DFT results

PtSeTe (Cm) by DFT (PBEsol) -> mean density of states in a window of roughly ±0.2 eV centred on E$_F$ 0.376 states/eV per atom
PdNiSi$_2$(0 0 1) slab (P2$_1$/m), 11.8 Å thick film by DFT (PBE) -> mean density of states in a window of roughly ±0.2 eV centred on E$_F$ 0.435 states/eV per atom